Calculated properties

| formula | case | method | remark | reactive adsorption energy from the gas (negative if exothermic) [eV] |
|---|---|---|---|---|
| CF₃ on α-cristobalite SiO₂(101) with 4.9 single silanols per nm² | coverage 0.61 per nm², reacted: split into CHOF2 (with OH from the surface, unbound) and F (on Si), 1 C-F bond opened | rev-vdW-DF2//r2SCAN+rVV10 | the same calculation in r2SCAN+rVV10 missed its lab check; other products may be lower | -1.08 |
| XeF₂ on a Si(100)-(2×1) slab whose dimer atoms each carry one F | coverage 0.85 per nm², reacted: split into Xe (unbound) and 2 × F (on Si), 2 Xe-F bonds opened | r2SCAN+rVV10 | not checked against measurements; other products may be lower | -7.22 |
| ClF3 adsorbed on amorphous Al2O3 with 7.2 OH per nm² | coverage 0.90 per nm², reacted: split into OFCl (with O from the surface, unbound) and 2 × F (on Al), 2 Cl-F bonds opened | rev-vdW-DF2//r2SCAN+rVV10 | not checked against measurements; one small patch, and a learned potential made the glass; the surface is metastable, as it has a lower form; other products may be lower | -2.33 |
| SiH3(NMe2) adsorbed on fluorinated monoclinic HfO2(001), with 7.6 bridging F per nm² | coverage 0.95 per nm², reacted: split into SiC2H8N (on Hf and O) and H (on Hf), 1 Si-H bond opened | rev-vdW-DF2//r2SCAN+rVV10 | not checked against measurements; one of several forms of this termination; the surface is metastable, as it has a lower form; other products may be lower | -1.05 |